First-principles data

1. amorphous SiO2 surface bearing 4.1 OH groups per nm², reaction O-[C2H6ClSi]* + Hf(NMe2)4 → O-Hf(NMe2)3* + [C2H6ClSi]NMe2 (Hf(NMe2)4 = tetrakis(dimethylamido)hafnium) at a full inhibitor layer of dichlorodimethylsilane (bound by SiMe2Cl2 + H* → SiC2H6Cl* + HCl; 2.8 per nm²), 1.45 nm² supercell: r2SCAN+rVV10 (remark: not checked against measurements; an unconfirmed saddle; one patch of a glass that a learned potential made; the slab has a lower form) TS energy relative to separated reactants 1.92 eV, E_a from the adsorbed state 2.59 eV
2. amorphous HfO2 surface bearing 6.7 OH groups per nm², reaction O-H* + MoCl5 → O-MoCl4* + HCl at a full inhibitor layer of acetylacetone (enol) (bound by Hacac + OH* → C5H7O2* + H2O; 3.3 per nm²), less one molecule per cell,, 1.19 nm² supercell: r2SCAN+rVV10 (remark: not checked against measurements; one patch of a glass that a learned potential made) TS energy relative to separated reactants -0.24 eV, E_a from the adsorbed state 0.58 eV, ΔE‡ shift of the TS level by the inhibitor (inhibited − uninhibited, best site on each) 1.70 eV, adsorbed-product state energy with respect to the isolated reactants -1.28 eV, reaction energy including product desorption, relative to the separated reactants -1.16 eV
3. H-free amorphous silicon oxycarbide with 9 at.% C (Si42C10O64 model), reaction Si-O + NH3 → Si-NH2 + H-O of one molecule with one Si-O bond, minimum over the sampled bonds of this type: r2SCAN on r2SCAN+rVV10 geometries (remark: barely checked against measurements; the glass is a bond-switching model; probably about 0.2 eV too low, to judge by coupled cluster on molecules) TS energy (relative to the isolated molecule and bare glass) -0.21 eV
4. Cu (111), bare, reaction [C2H5O]* + Hf(NEtMe)4 → NEtMe* + [C2H5O]Hf(NEtMe)3 (Hf(NEtMe)4 = tetrakis(ethylmethylamido)hafnium) at a full inhibitor layer of ethanol (bound by EtOH → C2H5O* + ½ H2; 4.7 per nm²), 1.48 nm² supercell: r2SCAN+rVV10 (remark: not checked against measurements; from a constrained structure, not a true saddle) TS energy relative to separated reactants 0.58 eV, E_a from the adsorbed state 1.31 eV
5. amorphous Al2O3 surface bearing 7.2 OH groups per nm², reaction O-[C4H12NSi]* + MoCl5 → O-MoCl4* + [C4H12NSi]Cl at a full inhibitor layer of bis(dimethylamino)dimethylsilane (bound by SiMe2(NMe2)2 + H* → SiC4H12N* + C2H7N; 1.8 per nm²), 1.11 nm² supercell: r2SCAN+rVV10 (remark: not checked against measurements; an unconfirmed saddle; one patch of a glass that a learned potential made; other bonds change too; the slab has a lower form) TS energy relative to separated reactants 0.37 eV, E_a from the adsorbed state 1.04 eV
6. Ru (0001), bare, reaction Ru(tmm)(CO)3 → Ru(tmm)(CO)2* + CO* (Ru(tmm)(CO)3 = tricarbonyl(trimethylenemethane)ruthenium) at a full inhibitor layer of bis(dimethylamino)dimethylsilane (bound by SiMe2(NMe2)2 → SiC6H17N2* + ½ H2; 1.9 per nm²), less one molecule per cell,, 1.57 nm² supercell: rev-vdW-DF2//r2SCAN+rVV10 (remark: not checked against measurements; from a constrained structure, not a true saddle) TS energy relative to separated reactants -2.70 eV, E_a from the adsorbed state 0.05 eV, ΔE‡ shift of the TS level by the inhibitor (inhibited − uninhibited, best site on each) 0.64 eV
7. W (110), bare, reaction Hf(OiPr)4 → C12H27HfO4* + H* (by C-H scission; Hf(OiPr)4 = tetraisopropoxohafnium) at a full inhibitor layer of butanethiol (bound by BuSH → C4H9* + S* + ½ H2; 2.7 per nm²), 1.48 nm² supercell: optB88-vdW//r2SCAN+rVV10 (remark: not checked against measurements; an unconfirmed saddle) TS energy relative to separated reactants 0.05 eV, ΔE‡ shift of the TS level by the inhibitor (inhibited − uninhibited, best site on each) 2.92 eV
8. β-Si3N4(0001) with 6.0 NH2 and 6.0 NH per nm², reaction N-H* + HfCl4 → N-HfCl3* + HCl (first ligand exchange), 1.50 nm² cell: rev-vdW-DF2//r2SCAN+rVV10 (remark: r2SCAN+rVV10 missed its lab check on barriers; a lower path may exist) transition state energy with respect to the isolated reactants -0.20 eV, reverse barrier from an intermediate 0.73 eV
9. clean TiN(100), reaction MoCl5 → MoCl4* + Cl* at a full inhibitor layer of 1-hexyne (bound by BuCCH → C6H9* + ½ H2; 5.6 per nm²), less one molecule per cell,, 1.78 nm² supercell: r2SCAN+rVV10 (remark: not checked against measurements; from a constrained structure, not a true saddle; the inhibitors move aside, over an unknown barrier; the top may be a constrained point on the way into the layer) TS energy relative to separated reactants -1.34 eV, ΔE‡ shift of the TS level by the inhibitor (inhibited − uninhibited, best site on each) 4.29 eV
10. amorphous SiO_x network with stoichiometry x = 1.5 (represented by Si44O66), reaction Si-Si + HF → Si-F + H-Si of one molecule with one Si-Si bond, minimum over the sampled bonds of this type: r2SCAN+rVV10 (remark: barely checked against measurements; the glass is a bond-switching model; probably about 0.2 eV too low, to judge by coupled cluster on molecules) TS energy (relative to the isolated molecule and bare glass) 0.54 eV
11. Mo (110), bare, reaction [C5H7O2]* + Hf(NMe2)4 → NMe2* + [C5H7O2]Hf(NMe2)3* (Hf(NMe2)4 = tetrakis(dimethylamido)hafnium) at a full inhibitor layer of acetylacetone (enol) (bound by Hacac → C5H7O2* + ½ H2; 3.3 per nm²), 1.54 nm² supercell: rev-vdW-DF2//r2SCAN+rVV10 (remark: not checked against measurements; a higher saddle may lie on the way; an unconfirmed saddle) TS energy relative to separated reactants 2.47 eV, E_a from the adsorbed state 3.10 eV
12. native oxide of tungsten, modeled as amorphous WO3 with 4.1 OH per nm², reaction Ru(PhEt)(Et-chd) → Ru(PhEt)* + Et-chd (Ru(PhEt)(Et-chd) = (1-ethyl-1,4-cyclohexadiene)(ethylbenzene)ruthenium), 1.46 nm² supercell: r2SCAN+rVV10 (remark: this method missed its lab check on barriers; a lower path may exist; from a constrained structure, not a true saddle; may be too low, as electrons probably enter the slab's coarsely sampled conduction band; one patch of a glass that a learned potential made) TS energy relative to separated reactants -0.16 eV
13. amorphous Si40C44H60 (SiC:H, [H] = 42 at.%), reaction Si-C + H2O → Si-OH + H-C of one molecule with one Si-C bond, at one 1.91 Å bond picked for a low product, with the attacked Si bonded to 1 H and 3 C, and the leaving C to 1 H and 3 Si at angles of 101°, 103° and 131° to the bond: r2SCAN+rVV10 (remark: barely checked against measurements; the glass is a bond-switching model; probably about 0.2 eV too low, to judge by coupled cluster on molecules) TS energy (relative to the isolated molecule and bare glass) 1.21 eV, E_a (from the molecule's lowest state next to the bond) 1.42 eV
14. amorphous SiOCN with 11 at.% H (Si40O40N18C10H14 model), reaction Si-N + HCl → Si-Cl + H-N of one molecule with one Si-N bond, for a single 1.69 Å bond selected for its low transition-state energy, attacked Si coordinated by 2 O and 2 N, leaving N by 1 H and 2 Si at 117° and 135° to that bond: rev-vdW-DF2 on r2SCAN+rVV10 geometries (remark: barely checked against measurements; the glass is a bond-switching model; probably about 0.2 eV too low, to judge by coupled cluster on molecules; the highest of 2 saddles; the attacked bond doesn't fully break; a higher saddle may lie on the way) TS energy (relative to the isolated molecule and bare glass) 0.29 eV, E_a (from the molecule's lowest state next to the bond) 0.83 eV
15. hydroxylated ZrO2(-111) in the monoclinic phase, with 4.5 bridging OH/nm², reaction O-H* + Ru(tmm)(CO)3 → O-Ru(CO)3(tmm·H)* (Ru(tmm)(CO)3 = tricarbonyl(trimethylenemethane)ruthenium) at a full inhibitor layer of trimethoxy(propyl)silane (bound by Si(nPr)(OMe)3 + H* → SiC5H13O2* + CH4O; 2.3 per nm²), 1.33 nm² supercell: r2SCAN+rVV10 (remark: not checked against measurements; from a constrained structure, not a true saddle) TS energy relative to separated reactants 3.12 eV, E_a from the adsorbed state 3.64 eV, ΔE‡ shift of the TS level by the inhibitor (inhibited − uninhibited, best site on each) 2.90 eV